DFT results

BN in F-43m, beryllium atom occupying a boron lattice site (Be_{B}), charge -1 by r2SCAN meta-GGA (remark: such values missed their lab check, which had only other elements) → mean initial-state B 1s binding energy shift of 11 atoms at 2.5 Å from the defect centre, relative to the pristine crystal -0.79 eV